DFT (PBEsol) predicts that P at the Σ11 (113)[1-10] symmetric tilt grain boundary in fcc Rh (one solute atom per 0.84 nm²) (remark: the same calculation in r2SCAN missed its lab check) has a segregation energy from a substitutional site in bulk Rh (negative if bound) (most stable site) of -0.61 eV.